Computed values

At the r²SCAN level, BiRh2Ca2 in C2/c, No. 15 shows an unscreened free-carrier plasma energy ħω_p of 2.43 eV, a smallest eigenvalue of the unscreened plasma frequency tensor of 1.77 eV, an energy of the lowest-lying plasmon of 11.15 eV, a solar absorptance of an opaque sample of 47 %, a daylight transmission at 10 nm thickness of 29 % and a width of the photon-energy range with hyperbolic dispersion of 0.00 eV. According to r²SCAN, Al3GdEuO7 in P21, No. 4 has a local magnetic moment on Eu of 6.74 Bohr magnetons and a local magnetic moment on Gd of -6.86 Bohr magnetons. At the r²SCAN level, CoRh6Zn in C2/m shows a C46 of 6.9 GPa. At the r²SCAN level, Pr3Si2O7Cl3 in P21, No. 4 shows an average volume of praseodymium atoms by Bader partitioning of 17.6 Å3, an average volume of silicon atoms by Bader partitioning of 2.8 Å3, an average volume of oxygen atoms by Bader partitioning of 14.9 Å3 and an average volume of chlorine atoms by Bader partitioning of 26.1 Å3.